DFT results

HfSnS4 (hafnium tin sulfide) (Cmmm, no. 65) / DFT-PBEsol / volume per atom: 22 Å³/atom
ScMnNiRh intermetallic (Pmmm, no. 47) / SevenNet-0 (machine-learned potential) / volume per atom: 15 Å³/atom
LuScZnIn intermetallic (I4/mmm, no. 139) / SG4 / N(E) within ~0.2 eV of E_F: 0.699 states/eV per atom
HfNbC2 (hafnium niobium carbide) (R3m, no. 160) / PBEsol+SOC / N(E) within ~0.2 eV of E_F: 0.511 states/eV per atom / average band velocity magnitude at E_F: 3.023 10⁵ m/s